At the r2SCAN level, FeNiPt4 in Cmmm, #65 shows a colour CIELAB (L*) of 87, a colour CIELAB (a*) of -1, a colour CIELAB (b*) of 2 and a colour CIELAB (C*) of 2.

According to r2SCAN, Zr2Pd2AgAuIn2 in P-4m2, #115 has a states at Fermi level with spin-orbit coupling of 0.40 per eV per atom.

At the r2SCAN+rVV10 level, C16H13Cl2N3S in C2/c, #15 shows a mean electron mass of 3.90 electron masses.

At the r2SCAN level, CaRh2RuO6 in R3, #146 shows a site moments (Ru) of 1.06 μB.

At the r2SCAN level, C19H12ClN3O in P-1, #2 shows a r2SCAN gap without the coupling of 2.16 eV.

According to r2SCAN, MnRuGe in P-62m, #189 has a colour CIELAB (L*) of 77, a colour CIELAB (a*) of 0.00, a colour CIELAB (b*) of -4 and a colour CIELAB (C*) of 4.

At the r2SCAN level, Sc2Au4ZnAl in R-3m, #166 shows a bulk modulus of 124 GPa.

At the r2SCAN+rVV10 level, La4SnTe2Se in P2/m shows a nearest neighbours (La–Se) of 3.12 Å, a nearest neighbours (La–Sn) of 3.15 Å and a nearest neighbours (La–Te) of 3.25 Å.